Simulation summary

When Cd2Zn2Se2TeS (P31m) is calculated with DFT (PBEsol), the average electron effective mass is 0.09 m_e.